Simulation summary

clean Ge(100)-p(2×2) with buckled dimers, In atom (in C2H6In; bonded to 2 C, and to Ge of the surface) of reacted InMe3 (split into C2H6In (on Ge) and CH3 (on Ge)), adsorbate coverage of 0.78 per nm² by r2SCAN+rVV10 (remark: other products may be lower) => internuclear distance of the indium-carbon bond 2.17 Å, interatomic distance of the In-Ge bond (adsorbate to substrate) 2.60 Å, height z (z = 0 at the top heavy atom of the adsorbate-free surface) 1.5 Å
bare Co(0001), In atom (in CH3In; bonded to C, and to 3 Co of the surface) of reacted InMe3 (split into CH3In (on Co) and 2 × CH3 (on Co)), coverage 1.19 per nm² by r2SCAN+rVV10 (remark: other products may be lower) => internuclear distance of the indium-carbon bond 2.15 Å, shortest In–Co bond length to the surface 2.52 Å, maximum bond length r<sub>max</sub>(In–Co_surf) 2.73 Å, height z (z = 0 at the top heavy atom of the adsorbate-free surface) 2.2 Å
gaseous triethylindium (InEt3), In atom (bonded to 3 C), free gas-phase molecule by r2SCAN+rVV10 => internuclear distance of the indium-carbon bond 2.19 Å
Ir(111), with a quarter layer of O in fcc hollows (2×2), In atom (in CH3In; bonded to C, and to 3 Ir of the surface) of reacted InMe3 (split into CH3In (on Ir) and 2 × CH3 (on Ir)), coverage 0.98 per nm² by r2SCAN+rVV10 (remark: other products may be lower) => internuclear distance of the indium-carbon bond 2.13 Å, shortest In–Ir bond length to the surface 2.69 Å, maximum bond length r<sub>max</sub>(In–Ir_surf) 2.73 Å, height z (z = 0 at the top heavy atom of the adsorbate-free surface) 1.0 Å
clean NiAl(110) slab, In atom (in C2H6In; bonded to 2 C, and to 2 Ni and 2 Al of the surface) of reacted InMe3 (split into C2H6In (on Al and Ni) and CH3 (on Al and Ni)), adsorbate coverage of 1.08 per nm² by r2SCAN+rVV10 (remark: other products may be lower) => internuclear distance of the indium-carbon bond 2.19 Å, interatomic distance of the In-Ni bond (adsorbate to substrate) 2.71 Å, shortest In–Al bond length to the surface 3.01 Å, maximum bond length r<sub>max</sub>(In–Al_surf) 3.03 Å, height z (z = 0 at the top heavy atom of the adsorbate-free surface) 2.1 Å
(2×1)-reconstructed Si(100) surface with each dimer atom capped by one F, In atom (in C2H6In; bonded to 2 C, and to F of the surface) of reacted InMe3 (split into C2H6FIn (with F from the slab, with no bond to the surface) and CH3 (on Si)), adsorbate coverage of 0.85 per nm² by r2SCAN+rVV10 (remark: other products may be lower) => internuclear distance of the indium-carbon bond 2.12 Å, interatomic distance of the In-F bond (adsorbate to substrate) 2.11 Å, height z (z = 0 at the top heavy atom of the adsorbate-free surface) 1.0 Å